decomposition of adsorbed SiH2CH3 to adsorbed CH3 and adsorbed SiH2 on the Ru(0001) surface by harmonic transition-state theory on optB88-vdW//rev-vdW-DF2 (remark: the same calculation in rev-vdW-DF2 missed its lab check on barriers; the barrier may be far too high, as the path may not begin at the reactant's lowest pose) => log10 of the backward rate constant in s⁻¹ (300 °C, per site at unit coverages) 7.1
SiHCl3* → SiCl3* + H* on the Si-terminated tetragonal MoSi2(112) surface by harmonic transition-state theory on RPBE//rev-vdW-DF2 => log10 of the backward rate constant in s⁻¹ (300 °C, per site at unit coverages) -3.4, log10 of the reaction probability per collision from the gas (300 °C) -11.7
bond scission in adsorbed SiCl2I2 yielding SiClI2* + Cl* on the Si/Ti-terminated (131) plane of the C54 polymorph of TiSi2 (Miller indices for a < b < c) by harmonic transition-state theory on optB88-vdW//rev-vdW-DF2 (remark: the same calculation in rev-vdW-DF2 missed its lab check on barriers; it probably has a faster way to split) => log10 of the backward rate constant in s⁻¹ (300 °C, per site at unit coverages) -0.1, log10 of the reaction probability per collision from the gas (300 °C) 0.0
the reaction CO* → C* + O* on Mo(110) precovered with 7.1 CO per nm², 1.12 nm² cell by harmonic transition-state theory on RPBE//rev-vdW-DF2 (remark: the layer rearranges into a higher form than its reference, and a lower one may exist; the barrier may be too high, as the path starts above the reactants' lowest state) => log10 of the backward rate constant in s⁻¹ (300 °C, per site at unit coverages) -8.6
decomposition of adsorbed SiCl3CH3 to adsorbed CH3 and adsorbed SiCl3 on the Cu(111) surface by harmonic transition-state theory on RPBE//rev-vdW-DF2 (remark: a lower path, on which other bonds change too, may exist; only an estimate, as no saddle converged; further bonds break past the saddle) => log10 of the backward rate constant in s⁻¹ (300 °C, per site at unit coverages) 1.5, log10 of the reaction probability per collision from the gas (300 °C) -25.9
the reaction Co(CH3CH(CH3)NCHCHNC(CH3)CH3)* → Co* + CH3CH(CH3)NCHCHNC(CH3)CH3* on Al/Co-terminated CoAl(110) by harmonic transition-state theory on rev-vdW-DF2 (remark: this method missed its lab check on barriers; the program warned about an electronic state; the saddle has no imaginary mode on a rigid slab) => log10 of the backward rate constant in s⁻¹ (300 °C, per site at unit coverages) 1.7
O–Si bond cleavage in adsorbed SiO, leaving O* and Si*, on Al3Ti(110) with Al termination by harmonic transition-state theory on r2SCAN+rVV10//rev-vdW-DF2 (remark: the same calculation in rev-vdW-DF2 missed its lab check on barriers; no saddle, as the path falls straight to the products) => log10 of the backward rate constant in s⁻¹ (300 °C, per site at unit coverages) 4.2, log10 of the reaction probability per collision from the gas (300 °C) 0.0
decomposition of adsorbed Mo(NH2)Cl to adsorbed MoCl and NH2 over the Mo/N-terminated (001) surface of β-Mo2N by harmonic transition-state theory on rev-vdW-DF2 (remark: this method missed its lab check on barriers) => log10 of the backward rate constant in s⁻¹ (300 °C, per site at unit coverages) 8.9
reaction Al(CH3)2(Cp)* → Al(CH3)2* + (Cp)* on Al/Ni-terminated NiAl(110) by harmonic transition-state theory on r2SCAN+rVV10//rev-vdW-DF2 (remark: the same calculation in rev-vdW-DF2 missed its lab check on barriers; no saddle was found on the path) => log10 of the backward rate constant in s⁻¹ (300 °C, per site at unit coverages) 10.1, log10 of the reaction probability per collision from the gas (300 °C) 0.0
reaction CCHC* → CHC* + C* on Si-terminated HfSi(210) (axes b < c < a) by harmonic transition-state theory on r2SCAN+rVV10//rev-vdW-DF2 (remark: the same calculation in rev-vdW-DF2 missed its lab check on barriers; the surface itself rearranges) => log10 of the backward rate constant in s⁻¹ (300 °C, per site at unit coverages) 4.8
surface reaction CH3C(O)CHC(CH2)O* → CH3C(O)CHCCH2* + O* on the Si-terminated PtSi(011) surface (axes b < a < c) by harmonic transition-state theory on RPBE//rev-vdW-DF2 (remark: the surface itself rearranges) => log10 of the backward rate constant in s⁻¹ (300 °C, per site at unit coverages) 2.0
the reaction SiH2OCH3* → CH3O* + SiH2* on Si-terminated TaSi2(10-12) by harmonic transition-state theory on RPBE//rev-vdW-DF2 => log10 of the backward rate constant in s⁻¹ (300 °C, per site at unit coverages) 9.0
reaction Ti(CH3CH(CH3)OH)(CH3CH(CH3)O)N* → Ti(CH3CH(CH3)O)N* + CH3CH(CH3)OH* on N/Ti-terminated TiN(100) by harmonic transition-state theory on rev-vdW-DF2 (remark: this method missed its lab check on barriers; a lower minimum than the products' lies just after the saddle) => log10 of the backward rate constant in s⁻¹ (300 °C, per site at unit coverages) 12.8
AlHCl* dissociation to AlCl* + H* on the IrAl(110) surface exposing both Al and Ir by harmonic transition-state theory on rev-vdW-DF2 (remark: this method missed its lab check on barriers) => log10 of the backward rate constant in s⁻¹ (300 °C, per site at unit coverages) 11.0
cyclo[CH2CH2CH2CH2CH2]* → cyclo[CH2CH2CH2CH2CH]* + H* on the Al-terminated (100) surface of RuAl by harmonic transition-state theory on RPBE//rev-vdW-DF2 => log10 of the backward rate constant in s⁻¹ (300 °C, per site at unit coverages) 0.7, log10 of the reaction probability per collision from the gas (300 °C) -17.9
elementary step HCl* + O* → OH* + Cl* on CoSi2(110) with mixed Co/Si termination by harmonic transition-state theory on optB88-vdW//rev-vdW-DF2 (remark: the same calculation in rev-vdW-DF2 missed its lab check on barriers) => log10 of the backward rate constant in s⁻¹ (300 °C, per site at unit coverages) 10.6
Ti(N(CH3)2)* → Ti* + N(CH3)2* on Ti5Si3(0001) (mixed Si/Ti termination) by harmonic transition-state theory on RPBE//rev-vdW-DF2 (remark: its magnetic state may differ from rev-vdW-DF2's; the program warned about an electronic state) => log10 of the backward rate constant in s⁻¹ (300 °C, per site at unit coverages) 9.4
reaction AlH2(Me-amd)* → AlH(Me-amd)* + H* on Al/Sc-terminated Al3Sc(111), Me-amd: N,N'-dimethylacetamidinate by harmonic transition-state theory on rev-vdW-DF2 (remark: this method missed its lab check on barriers; no saddle, as the path falls straight to the products) => log10 of the backward rate constant in s⁻¹ (300 °C, per site at unit coverages) 4.2, log10 of the reaction probability per collision from the gas (300 °C) 0.0
surface reaction CH3OH(ads) + F(ads) → CH3O(ads) + HF(ads) on W(110) by harmonic transition-state theory on RPBE//rev-vdW-DF2 => log10 of the backward rate constant in s⁻¹ (300 °C, per site at unit coverages) 10.0
elementary step HF(ads) + O(ads) → OH(ads) + F(ads) on Co(0001) by harmonic transition-state theory on rev-vdW-DF2 (remark: this method missed its lab check on barriers) => log10 of the backward rate constant in s⁻¹ (300 °C, per site at unit coverages) 10.0
the reaction WOF4* + Si* → WOF3* + SiF* on Si-terminated tetragonal WSi2(112) by harmonic transition-state theory on optB88-vdW//rev-vdW-DF2 (remark: the same calculation in rev-vdW-DF2 missed its lab check on barriers; the surface itself rearranges) => log10 of the backward rate constant in s⁻¹ (300 °C, per site at unit coverages) -4.0
cleavage of iodine from surface-bound SiI3N(CH3)2, with SiI2N(CH3)2 and I both staying adsorbed, on Mo3Si(110) terminated by silicon by harmonic transition-state theory on rev-vdW-DF2 (remark: this method missed its lab check on barriers; DFT didn't follow the whole path) => log10 of the backward rate constant in s⁻¹ (300 °C, per site at unit coverages) -4.6, log10 of the reaction probability per collision from the gas (300 °C) 0.0
the reaction Si(CH3)3(OC(CH3)(CHC(CH3)(O)))* → acac* + Si(CH3)3* on Ir(111), acac: acetylacetonate by harmonic transition-state theory on RPBE//rev-vdW-DF2 => log10 of the backward rate constant in s⁻¹ (300 °C, per site at unit coverages) -0.7, log10 of the reaction probability per collision from the gas (300 °C) -23.0
dissociation of adsorbed SiCl2I into adsorbed SiClI and an adsorbed Cl atom on Ni-terminated δ-Ni2Si(100) (axes b < a < c) by harmonic transition-state theory on rev-vdW-DF2 (remark: this method missed its lab check on barriers; an adsorbate has partly split) => log10 of the backward rate constant in s⁻¹ (300 °C, per site at unit coverages) 7.5
dissociation of adsorbed CH2C(O)CHCC to adsorbed CH2CCHCC and O on Sc/Si-terminated ScSi(010) (unit cell with c < a < b) by harmonic transition-state theory on optB88-vdW//rev-vdW-DF2 (remark: the same calculation in rev-vdW-DF2 missed its lab check on barriers; the program warned about an electronic state) => log10 of the backward rate constant in s⁻¹ (300 °C, per site at unit coverages) -0.2
the reaction HCl* → Cl* + H* on Ni/Si-terminated NiSi(111) precovered with 3.5 Cl per nm², 1.16 nm² cell by harmonic transition-state theory on optB88-vdW//rev-vdW-DF2 (remark: the same calculation in rev-vdW-DF2 missed its lab check on clean surfaces' barriers; the layer rearranges into a higher form than its reference, and a lower one may exist) => log10 of the backward rate constant in s⁻¹ (300 °C, per site at unit coverages) 3.1
RhF2* -> RhF* + F* on RhSi(011) with the MnP structure, Si-terminated, in the b < a < c setting by harmonic transition-state theory on optB88-vdW//rev-vdW-DF2 (remark: the same calculation in rev-vdW-DF2 missed its lab check on barriers; a bond is so stretched that an adsorbate may be little more than its pieces; the barrier may be too low, as DFT didn't follow the whole path; no saddle, as the path falls straight to the products; a reactant or product has no intact minimum) => log10 of the backward rate constant in s⁻¹ (300 °C, per site at unit coverages) -0.7
the reaction AlH2Cl* → AlH2* + Cl* on Al-terminated γ-TiAl(110) by harmonic transition-state theory on RPBE//rev-vdW-DF2 => log10 of the backward rate constant in s⁻¹ (300 °C, per site at unit coverages) 11.7, log10 of the reaction probability per collision from the gas (300 °C) 0.0
reaction tmeda* → CH3N(CH3)CH2CHN(CH3)CH3* + H* on Ni(111), tmeda: tetramethylethylenediamine by harmonic transition-state theory on RPBE//rev-vdW-DF2 => log10 of the backward rate constant in s⁻¹ (300 °C, per site at unit coverages) 10.4, log10 of the reaction probability per collision from the gas (300 °C) -12.9
Al(N(CH3)2)I* → AlI* + N(CH3)2* on the Al-terminated Al3Ta(110) surface by harmonic transition-state theory on optB88-vdW//rev-vdW-DF2 (remark: the same calculation in rev-vdW-DF2 missed its lab check on barriers; the surface itself rearranges) => log10 of the backward rate constant in s⁻¹ (300 °C, per site at unit coverages) 8.8